Computed values

We ran r²SCAN on CaPd2Au10 [Fmmm] and found that its interband ε_2 averaged over 800–2500 nm is 34.
When Ti2Ta6V [C2/m] is calculated with r²SCAN, the Ti 3d orbital occupancy per atom is 2.8, the titanium 3d band centre (filled states only, Fermi level at zero) is -1.26 eV, the Ta 5d orbital occupancy per atom is 4.1, the tantalum 5d band centre (filled states only, Fermi level at zero) is -1.71 eV, the V 3d orbital occupancy per atom is 3.8 and the vanadium 3d band centre (filled states only, Fermi level at zero) is -1.48 eV.
When HfPdAl2 [P4/mmm] is calculated with r²SCAN, the imaginary part of the interband dielectric function at 0.5 eV is 35, the imaginary part of the interband dielectric function at 0.75 eV is 32, the imaginary part of the interband dielectric function at 1 eV is 31, the imaginary part of the interband dielectric function at 1.25 eV is 30, the imaginary part of the interband dielectric function at 1.5 eV is 26 and the imaginary part of the interband dielectric function at 2 eV is 17.
We ran r²SCAN on Sr2NiIr3Sn4 [P-4m2] and found that its imaginary part of the interband dielectric function at 3 eV is 7.3 and its imaginary part of the interband dielectric function at 5 eV is 6.4.
When Sr2La6Cu7FeO20 [Pm] is calculated with HSE06, the calculated band gap is 1.44 eV.
We ran r²SCAN on Sc3SeS2 [Immm] (remark: metallic, and in good metals electrons carry most of the heat) and found that its B/G ratio is 1.83, its longitudinal speed of sound is 6.43 km/s, its shear-wave speed c_s is 3.62 km/s, its mean sound velocity v_m is 4.03 km/s, its Debye temperature (Θ_D) is 453 K and its minimum phonon thermal conductivity is 1.1 W/m-K.
We ran r²SCAN+rVV10 on NdSb2 [Cmce] and found that its modulus of rigidity is 33.3 GPa, its modulus of elasticity is 85.0 GPa, its lateral contraction ratio ν is 0.28, its mass density is 7.34 g cm⁻³, its bulk modulus B is 61.7 GPa and its universal elastic anisotropy (A_U) is 0.76.
We ran HSE06 on AgCu3F6 [C2/m] and found that its calculated band gap is 0.00 eV.